DFT results

1. Ca$_4$Mn$_4$Sn$_3$Ge (I4mm), lattice fixed to that of Sr$_4$Mn$_4$Sn$_3$Ge: PBEsol+DMFT max. long-lived d moment (PM state) 3.546 Bohr magnetons, max. instantaneous d moment 3.677 Bohr magnetons